Simulation summary

CH3F2NOS (P-1, #2), biaxially strained by +2% in the (100) plane
functional: HSE06+D3
computed band gap: 6.95 eV

Cu4ZnGa3 (R-3m, #166), fixed Co4ZnGa3 cell
functional: HSE03
computed band gap: 0.00 eV